First-principles data

Calculations on a film, in (001) orientation, of Au2Ag8Zn (thickness ≈ 12 Å, indices referred to the ordered cell) with HSE06 hybrid DFT yield a calculated band gap of 0.0 eV.
With HSE06 hybrid DFT, we obtain for orthorhombic RuCo2NiPtAl5 (No. 38) a density of states within about 0.4 eV of the Fermi level of 0.283 states/eV per atom.
Calculations on monoclinic ordered TlBr0.8I0.2 (No. 12) with r2SCAN-L (remark: doubtful: it includes the strain energy of another functional's geometry) yield an energy of formation of -1.0 eV per atom.
Calculations on the hexagonal VRu3 (0001) surface (No. 194) (4.2 Å thick) with HISS (remark: doubtful: it includes the strain energy of another functional's geometry) yield a surface energy of 2.5 J/m².
With SevenNet-0 (machine-learned potential), we obtain for monoclinic Ca3Ag2F8 (No. 10) (remark: without LO-TO splitting) a top optical phonon of 373 cm⁻¹.
With r2SCAN meta-GGA, we obtain for the orthorhombic MgZrNi2 (010) surface (No. 38) (10.1 Å thick) a work function of 3.8 eV.
With r2SCAN+SOC, we obtain for a neutral B interstitial in cubic Cu2In (No. 227) (24 atoms/cell) a density of states within about 0.4 eV of the Fermi level of 0.209 states/eV per atom.
Calculations on monoclinic Ag4CuAl3 (No. 10) with EAM (force field) yield a lowest optical phonon at the zone centre (negative if imaginary) of 50.19 cm⁻¹.